Q: What does OFR2 give for CoRh2Zn (Fm-3m)?
A: The net moment is 0.9 μB per atom.